| Formula | Symmetry | Functional | Remark | Top optical phonon [cm-1] |
|---|---|---|---|---|
| zirconium(III) nitride | No. 189 | PBEsol | without LO-TO splitting | 676 |